Task: estimate the r2SCAN+rVV10, for the best-conducting or the mean polarisation result for YTh2Se4 (space group C2/m) (remark: above a zero of ε1 at 0.55 eV that is too damped to count).
Answer: lowest plasmon energy for the electric field along the most conductive direction or averaged over directions 13.62 eV

Task: estimate the r2SCAN+rVV10 result for LiAg4SbO4 (space group P2/c).
Answer: density 8.11 g/cm³, energy relative to competing phases 22 meV atom⁻¹, cohesive energy (E_coh) 3.84 eV per atom and total density of states (TDOS) at EF 0.08 per eV per atom